DFT results

the reaction Hf(CH3O)(MeCp)2* → Hf(MeCp)2* + CH3O* on Si-terminated HfSi(210) (axes b < c < a) was studied in r2SCAN+rVV10//rev-vdW-DF2 (remark: this method puts whole depositions too far uphill), where its Δ_rE for separately adsorbed species equals 1.00 eV. Within r2SCAN+rVV10//rev-vdW-DF2, surface decomposition of CH3CH2CH2* to CH3CH2CH* + H* on the Si termination of Mo5Si3(110) (remark: not checked against measurements) is found to have a Δ_rE for separately adsorbed species of -0.15 eV. the bimolecular surface reaction of Zn(C2H5)2 and WCl6 adsorbates to Zn(C2H5)2Cl and WCl5 adsorbates on the (110) face of tungsten was studied in RPBE//rev-vdW-DF2 (remark: this method puts whole depositions too far uphill; a bond is so stretched that an adsorbate may be little more than its pieces), where its Δ_rE for separately adsorbed species equals -1.98 eV. The etch step *PdF + *F → PdF2(g) (the Pd is an adatom, and takes F from the terrace) on Pd(111) whose terrace holds 1.0 F atoms per nm² (A = 1.05 nm² per surface cell) was studied in r2SCAN+rVV10 (remark: not checked against measurements; r2SCAN+rVV10's magnetism here may be an artefact), where its ΔE_rxn before desorption of the products equals -0.70 eV. Within rev-vdW-DF2, the dissociation step SiBr2CH3(a) → CH3(a) + SiBr2(a) on the Si-terminated (10-11) slab of hexagonal MoSi2 (remark: not checked against measurements) is found to have a Δ_rE for separately adsorbed species of -0.46 eV. Within rev-vdW-DF2, surface decomposition of CH3CH2CH2CH3* to CH3CH2CH2CH2* + H* on the Al termination of Ni2Al3(10-11) (remark: not checked against measurements) is found to have a Δ_rE for separately adsorbed species of -0.38 eV. Within HSE06-D3(BJ)//r2SCAN+rVV10, the etch step (*Si)GeCl3 → *SiCl + GeCl2(g) (GeCl2 leaving; once the site has reacted with 2 HCl) on Cl-covered Si0.5Ge0.5(100) surface (2×1, 1 Cl on each dimer atom) (1.22 nm² cell, at the germanium atom that initially has bonds of 2.15, 2.15 and 2.15 Å to chlorine and 2.43 Å to silicon and loses the 2.15 and 2.43 Å bonds) (remark: not checked against measurements; includes the strain of a crowded layer; may include the relief of strain in an etched pit; one random arrangement of the alloy) is found to have a ΔE_r with products still adsorbed of -0.15 eV. The reaction Al-O + HF → Al-F + H-O of one molecule with one Al-O bond in a-LaAlO3 (one typical site, d(Al–O) = 1.77 Å, ∠Al–O–X = 98°, 101° and 139° to this bond, attacked Al coordination 4 O, leaving O coordination 1 Al + 3 La) was studied in r2SCAN+rVV10 (remark: this method missed its lab check on reaction energies; a learned potential made the glass; other bonds change too; the search is unsure in glasses with a metal; the molecule falls apart with no barrier; the attacked bond doesn't fully break; includes a lasting rearrangement of the glass), where its reaction energy relative to the gas-phase molecule and the pristine glass (negative = exothermic) equals -0.28 eV. the reaction Ti(CH3CH(CH3)O)(CH3C(CH3)O)* → Ti(CH3CH(CH3)O)* + CH3C(CH3)O* on Si/Ti-terminated Ti5Si3(0001) was studied in rev-vdW-DF2 (remark: this method puts whole depositions too far uphill; the program warned about an electronic state), where its Δ_rE for separately adsorbed species equals 0.14 eV. Within r2SCAN+rVV10, the etch step *PH2 + *PH → *P + PH3(g) (PH3 forming from PH2 and a neighbouring PH; once the site has reacted with 3 HF) on bare InP(110) surface (A = 1.47 nm² per surface cell) (remark: not checked against measurements; other bonds change too; the initial surface may have a lower form; the reference surface relaxed to a lower form) is found to have a reaction energy to separated products at the most favourable site found of 1.27 eV. Within rev-vdW-DF2, the reaction RuF* → Ru* + F* on Ru/Si-terminated CsCl-type RuSi(110) precovered with 14.4 Ru per nm² (lateral cell area: 0.97 nm²) (remark: this method puts whole depositions too far uphill; the surface itself rearranges; the program warned about an electronic state) is found to have a Δ_rE for separately adsorbed species of -0.13 eV. Within HSE06-D3(BJ)//r2SCAN+rVV10, the reaction O-SiH2(NEt2)* + OH → O-SiH2(OH)* + NEt2 (ligand's substitution by a radical; following O-H* + SiH2(NEt2)2 → O-SiH2(NEt2)* + HNEt2; the grafted Si is bonded to one O of the surface) on hydroxylated α-cristobalite SiO2(101) with 4.9 single silanols per nm² (lateral cell area of 1.63 nm²) (remark: not checked against measurements) is found to have a reaction energy from separated reactants to separated products of -1.22 eV, an energy of reaction from isolated reactants to isolated products, at the best site identified of -1.51 eV, a reaction energy to the adsorbed product state, referenced to the separated reactants, before desorption of -2.01 eV and an energy required to desorb the gaseous product of 0.79 eV. The reaction Si-Si + CH3OH → Si-OCH3 + H-Si of one molecule with one Si-Si bond in hydrogenated amorphous Si network (H12Si108) in which 10% of the atoms are H (typical single bond, r = 2.29 Å, attacked Si (2 H, 2 Si), leaving Si (4 Si, at 101°, 103° and 132° to the bond)) was studied in rev-vdW-DF2 on r2SCAN+rVV10 geometries (remark: the same calculation in r2SCAN+rVV10 missed its lab check on reaction energies; a learned potential made the glass; other bonds change too; some cells of the glass have a lower form; the attacked bond doesn't fully break), where its reaction energy relative to the gas-phase molecule and the pristine glass (negative = exothermic) equals 1.63 eV. Within r2SCAN+rVV10, the reaction N-TiCl3* + NH2 → N-TiCl2(NH2)* + Cl (ligand's substitution by a radical; following N-H* + TiCl4 → N-TiCl3* + HCl; the grafted Ti is bonded to one N and two NH of the surface) on TiN(111) terminated by a full NH layer at the next N lattice sites (lateral cell area of 0.93 nm²) (remark: not checked against measurements) is found to have a reaction energy from separated reactants to separated products of 0.76 eV. The ligand transfer F* + SiCl4 → Cl* + SiFCl3, which hands Cl to a top Al atom (originally bonded to 3 O and 3 F; already with 2 Cl in place of as many F) on surface-fluorinated α-Al2O3(0001), 15.3 F nm⁻² (A = 1.37 nm² per surface cell) was studied in ωB97M-V//r2SCAN+rVV10 (remark: not checked against measurements; a surface atom is also pulled from its site), where its reaction energy to the adsorbed products, referenced to the separated reactants, excluding desorption equals 1.22 eV. Within optB88-vdW//rev-vdW-DF2, H transfer from adsorbed N(CH3)2 to the Ni/Si-terminated NiSi(010) surface (unit cell with b < a < c) to give CH3NCH2* and H* (remark: not checked against measurements) is found to have a Δ_rE for separately adsorbed species of -0.45 eV. Within RPBE//rev-vdW-DF2, the reaction cyclo[C(CHCH2)CHCHCHCH]* → cyclo[C(CHCH2)CCHCHCH]* + H* on Al-terminated NiAl(100) (remark: not checked against measurements) is found to have a Δ_rE for separately adsorbed species of 0.25 eV. The reaction H* + H* → H2(g) (recombinative desorption) at facing atoms of two dimer rows (Ge-H and Sn-H) on H-passivated Ge(001)-(2×1) (lateral cell area of 2.56 nm²) was studied in RPBE//r2SCAN+rVV10 (remark: not checked against measurements), where its ΔE_rxn (separated products) equals 1.00 eV, its energy of reaction to the adsorbed products (desorption not included) equals 1.05 eV and its energy required to desorb the gaseous product equals -0.04 eV. The reaction C3H8(g) → CH(CH3)2* + H* (dissociative adsorption; CH(CH3)2 goes to the In adatom and H to the In rest atom) at an adatom and the nearest rest atom (bare In and bare In) on clean InN(0001)-(2×2) surface with In adatoms (lateral cell area of 1.30 nm²) was studied in RPBE//r2SCAN+rVV10 (remark: not checked against measurements; its electronic state is in doubt), where its ΔE_rxn from the separated reactants to the product equals 0.44 eV. the elementary step CH3CH2I(ad) → CH3CHI(ad) + H(ad) on acac-modified Rh(111) (ligand density 1.9 nm⁻²) (1.57 nm² cell, acac: acetylacetonate) was studied in r2SCAN+rVV10//rev-vdW-DF2 (remark: not checked against measurements; the slab's lower magnetic state isn't used), where its Δ_rE for separately adsorbed species equals -0.03 eV. Within rev-vdW-DF2, CH3CH2CH2(a) → CH3CHCH2(a) + H(a) on the Ir(100) facet (remark: not checked against measurements) is found to have a Δ_rE for separately adsorbed species of -0.66 eV. SiF2CH3* → CH3* + SiF2* on the Si-terminated ZrSi2(021) surface (c < a < b) was studied in RPBE//rev-vdW-DF2 (remark: not checked against measurements), where its Δ_rE for separately adsorbed species equals -0.16 eV. Within r2SCAN+rVV10//rev-vdW-DF2, CH3CH(CH3)NC(CH3)N* → CH3CH(CH3)NCCH3* + N* on Al/Cu-terminated θ-CuAl2(101) (remark: not checked against measurements; the surface itself rearranges) is found to have a Δ_rE for separately adsorbed species of 0.06 eV. Within r2SCAN+rVV10, the etch step (*N)2(*NH)Si(NH2) + HF(g) → (*N)(*NH)SiF(NH2) + *NH (HF breaking the Si-N back bond (to *N), with a neighbouring group of the surface as the proton's relay) on amorphous Si3N4 with 4.3 NH2 and 4.3 NH per nm² (at the Si that starts bonded to N at 1.71, N at 1.71, N at 1.81 and N at 1.85 Å, whose 1.85 Å bond breaks, 1.16 nm² cell) (remark: not checked against measurements; its edge-sharing tetrahedra may be unusually reactive; one patch of a glass that a learned potential made; one site of one small amorphous model; the surface is metastable, as it has a lower form) is found to have a reaction energy ΔE_r (product relative to isolated reactants) of -2.26 eV.